Calculated properties

Sc5CoSb3 (space group P63/mcm) by MACE-MPA-0 (machine-learned potential) => V/N 21 Å^3/atom
GeSb2Se4, two-dimensional structure by r2SCAN (remark: doubtful) => EA 4.7 eV
ScGe2SbS5, two-dimensional structure, biaxial in-plane strain ε = +1% by SCAN (remark: doubtful) => ionization potential (IP) 6.7 eV
NbP (space group P-6m2), -1.5% biaxial strain in the (10-10) plane by r2SCAN => density of states within about 0.2 eV of the Fermi energy 0.262 states/eV per atom, average band velocity magnitude at EF 3.409 10⁵ m/s, energy difference ΔE with respect to the unstrained lattice 8.980 meV per atom, mean in-plane stress σ∥ (positive = tensile) -5.702 GPa